First-principles data

| compound | symmetry | theory | result |
|---|---|---|---|
| LaOSe | I4/mmm, tetragonal | DFT-r2SCAN | distance between the nearest lanthanum and oxygen atoms 2.42 Å; shortest Se–Se bond length 3.00 Å |
| TlCl | Pm-3m | r²SCAN+rVV10 | distance between the nearest thallium and chlorine atoms 3.29 Å |
| Na2Ge2Se5 | Pna21, orthorhombic | r²SCAN+rVV10 | distance between the nearest germanium and selenium atoms 2.28 Å; distance between the nearest sodium and selenium atoms 2.90 Å |
| C18H20 | P21/c, monoclinic | r²SCAN+rVV10 | distance between the nearest carbon and hydrogen atoms 1.08 Å; shortest C–C bond length 1.39 Å |
| TaSi | Immm, orthorhombic | DFT-r2SCAN | shortest Si–Si bond length 2.38 Å; distance between the nearest tantalum and silicon atoms 2.62 Å |
| (H3O)C2O2Cl3·5H2O | P-1, triclinic | r²SCAN+rVV10 | distance between the nearest hydrogen and oxygen atoms 0.98 Å; distance between the nearest carbon and oxygen atoms 1.24 Å; shortest C–C bond length 1.57 Å; distance between the nearest carbon and chlorine atoms 1.77 Å |
| Zr2CuIn3 | Cm, monoclinic | DFT-r2SCAN | distance between the nearest copper and indium atoms 2.58 Å; shortest In–In bond length 2.81 Å; distance between the nearest zirconium and copper atoms 2.93 Å |
| NaBa2CuO4 | P4/mmm, tetragonal | DFT-r2SCAN | distance between the nearest copper and oxygen atoms 1.87 Å; distance between the nearest sodium and oxygen atoms 2.28 Å; distance between the nearest barium and oxygen atoms 2.79 Å |
| Rb3Ag2NiF9 | P-3m1, trigonal | r²SCAN+U | distance between the nearest nickel and fluorine atoms 1.99 Å; distance between the nearest silver and fluorine atoms 2.18 Å; distance between the nearest rubidium and fluorine atoms 3.00 Å |
| AgAu2Cd4 | R-3m, rhombohedral | DFT-r2SCAN | distance between the nearest gold and cadmium atoms 2.77 Å; distance between the nearest silver and cadmium atoms 2.90 Å |
| Sr2InGa3 | Fmmm, orthorhombic | DFT-r2SCAN | shortest Ga–Ga bond length 2.48 Å; distance between the nearest indium and gallium atoms 2.65 Å; distance between the nearest strontium and gallium atoms 3.45 Å; distance between the nearest strontium and indium atoms 3.52 Å |
| TiPdCuIn | F-43m, cubic | DFT-r2SCAN | distance between the nearest palladium and indium atoms 2.73 Å; distance between the nearest titanium and copper atoms 2.73 Å; distance between the nearest titanium and palladium atoms 2.73 Å |
| LaBe3As3 | Pnma, orthorhombic | DFT-r2SCAN | distance between the nearest beryllium and arsenic atoms 2.27 Å; distance between the nearest lanthanum and arsenic atoms 3.04 Å |
| AgAuTeS3 | P21/m, monoclinic | DFT-r2SCAN | distance between the nearest gold and sulfur atoms 2.37 Å; distance between the nearest tellurium and sulfur atoms 2.43 Å; distance between the nearest silver and sulfur atoms 2.51 Å |
| FrZnSbTe3 | Cmcm, orthorhombic | r²SCAN+rVV10 | distance between the nearest zinc and tellurium atoms 2.64 Å; distance between the nearest antimony and tellurium atoms 3.03 Å; distance between the nearest francium and tellurium atoms 3.92 Å |
| C13H16BF2NO3 | P1, triclinic | r²SCAN+rVV10 | distance between the nearest carbon and hydrogen atoms 1.08 Å; distance between the nearest carbon and oxygen atoms 1.21 Å; distance between the nearest carbon and nitrogen atoms 1.34 Å; distance between the nearest boron and fluorine atoms 1.38 Å |